First-principles data

formula, symmetry, functional, calculated band gap [eV]
LiBH4, P42/nmc, DD-RSH-CAM, 9.2
Ne2MoS2, P-3m1, GW (G₀W₀@r2SCAN), 1.8
LuOCl, No. 166, HSE06 hybrid DFT, 6.1
LiHB2O4, P1, r2SCAN0, 10.3
MgAlAsSe, No. 156, HSE06 hybrid DFT, 2.1
vacancy-ordered double perovskite Cs2RuBr6, -, r2SCAN+rVV10, 0.4
CuZnAsSe4, I-4, r2SCAN+rVV10, 0.6
pre-perovskite PbTiO3, -, r2SCAN+rVV10, 2.6